Calculated properties

Within transition-state theory on RPBE with PBEsol's prefactor, a Ru(0001) B step with a triangular microfacet, Mg at every third edge position and a single Ru adatom at it (remark: the same calculation in r2SCAN+rVV10 missed its lab check on barriers; the adatom is metastable, as it's lower once it enters or rearranges the surface; functionals disagree on its spin; the added element's arrangement is assumed) is found to have a single-path rate of terrace migration by hopping at 25 °C of 0.83 s⁻¹, a single-path rate of terrace migration by hopping at 100 °C of 280 s⁻¹, a single-path rate of terrace migration by hopping at 250 °C of 220000 s⁻¹ and a single-path rate of terrace migration by hopping at 400 °C of 8.6e+06 s⁻¹.
Within transition-state theory on PBEsol, a single Rh adatom at an A-type step on Rh(111) with Cu in every other edge site (remark: the same calculation in r2SCAN+rVV10 missed its lab check on barriers; the added element's arrangement is assumed) is found to have a single-path rate of terrace migration by hopping at 25 °C of 1.5e+09 s⁻¹, a single-path rate of terrace migration by hopping at 100 °C of 6.5e+09 s⁻¹, a single-path rate of terrace migration by hopping at 250 °C of 3.6e+10 s⁻¹ and a single-path rate of terrace migration by hopping at 400 °C of 9.2e+10 s⁻¹.
an isolated Cu adatom at an Co-alloyed B-type step edge on Cu(111) (Co in alternate edge sites) was studied in transition-state theory on r2SCAN+rVV10 with PBEsol's prefactor (remark: this method missed its lab check on barriers; the added element's arrangement is assumed; only a scale, as the barrier is under 3 kT), where its single-path rate of terrace migration by hopping at 25 °C equals 1.5e+11 s⁻¹, its single-path rate of terrace migration by hopping at 100 °C equals 2.6e+11 s⁻¹, its single-path rate of terrace migration by hopping at 250 °C equals 4.7e+11 s⁻¹ and its single-path rate of terrace migration by hopping at 400 °C equals 6.5e+11 s⁻¹.
Within transition-state theory on r2SCAN+rVV10, a single Cu adatom at a close-packed step of Al(100) (remark: this method missed its lab check on barriers) is found to have a single-path rate of terrace migration by hopping at 25 °C of 1e-05 s⁻¹, a single-path rate of terrace migration by hopping at 100 °C of 0.036 s⁻¹, a single-path rate of terrace migration by hopping at 250 °C of 400 s⁻¹ and a single-path rate of terrace migration by hopping at 400 °C of 71000 s⁻¹.
Within transition-state theory on RPBE with PBEsol's prefactor, a single tungsten adatom at an A-type step, with its square microfacet, on Pt(111) (remark: the same calculation in r2SCAN+rVV10 missed its lab check on barriers; the adatom is metastable, as it's lower once it enters or rearranges the surface) is found to have a single-path rate of terrace migration by hopping at 25 °C of 4.4e+09 s⁻¹, a single-path rate of terrace migration by hopping at 100 °C of 1.7e+10 s⁻¹, a single-path rate of terrace migration by hopping at 250 °C of 8.3e+10 s⁻¹ and a single-path rate of terrace migration by hopping at 400 °C of 2e+11 s⁻¹.
an isolated Ir adatom at an Ag-alloyed B-type step edge on Ir(111) (Ag in alternate edge sites) was studied in transition-state theory on RPBE with r2SCAN+rVV10's prefactor (remark: the same calculation in r2SCAN+rVV10 missed its lab check on barriers; the adatom is metastable, as it's lower once it enters or rearranges the surface; the added element's arrangement is assumed), where its single-path rate of terrace migration by hopping at 25 °C equals 32000 s⁻¹, its single-path rate of terrace migration by hopping at 100 °C equals 1.2e+06 s⁻¹, its single-path rate of terrace migration by hopping at 250 °C equals 7.9e+07 s⁻¹ and its single-path rate of terrace migration by hopping at 400 °C equals 7.9e+08 s⁻¹.